Formula; Symmetry; System; Theory; Remark; Result; measured
Co4GeSi3; R3; -; GFN1-xTB (tight binding); -; volume per atom 11.6 A^3/atom; -
W3S5Se; -; freestanding sheet; GGA-PBE; -; calculated direct gap E_g,dir 1.947 eV; -
InBP2; P3m1, #156; -; r²SCAN; -; volume per atom 18.2 A^3/atom; -
PbSi3C; C2/m, #12; P = 8 GPa; DFT-LDA; -; average DOS within approximately ±0.2 eV of the Fermi level 0.230 states/eV per atom; -
SnO (tin oxide); -; freestanding sheet, uniaxially strained by +1.2% along a shortest lattice vector; GGA-PBE; -; frequency of the lowest Γ-point optical mode (negative values denote imaginary frequencies) 103.0 cm⁻¹; -
AuAg intermetallic; P-6m2, #187; -; GGA-PBE; -; bulk modulus 112 GPa; -
MoCo4Ni3 intermetallic; P-4m2, #115; -; MACE-MPA-0 (machine-learned potential); -; bulk modulus 215 GPa; -
AgAuO2; P-3m1; -; MACE-MPA-0 (machine-learned potential); without LO-TO splitting; maximum zone-center phonon frequency (no LO-TO splitting) 337 cm⁻¹; -
chalcopyrite CuGaTe2; -; -; rSCAN; -; calculated direct gap E_g,dir 0.734 eV; band gap 1.24 eV (chalcopyrite)
In4AlGaAs2Sb4; Cm, #8; biaxially strained by +1% in the (010) plane; GGA-PBEsol; -; "energy difference ΔE with respect to the unstrained lattice 1.769 meV/atom; average of the two in-plane principal stresses (tension taken as positive) 0.939 GPa"; -
ordered Mg0.75Zn0.25O; P4/mmm, #123; -4.5% [001] uniaxial strain; revPBE+D3(BJ); -; volume per atom 9.3 A^3/atom; -
MnC2N2S2; -; sheet; r2SCAN+rVV10; doubtful; "average DOS within approximately ±0.2 eV of the Fermi level 0.095 states/eV per atom; spin polarization near the Fermi level -100 %"; -